First-principles data

| crystal | symmetry | functional | result |
|---|---|---|---|
| Ta3TiSi8 | C222 | DFT (r2SCAN) | density of states within about 0.4 eV of the Fermi level 0.285 states/eV per atom; highest zone-centre vibration of the computed cell 419.4 cm⁻¹; energy of mixing from TiSi2 and TaSi2 in the Fddd structure -7.764 meV/atom |
| Ta$_{2}$NbN$_{3}$ | #194 | hybrid DFT (HSE06) | density of states within about 0.4 eV of the Fermi level 0.197 states/eV per atom |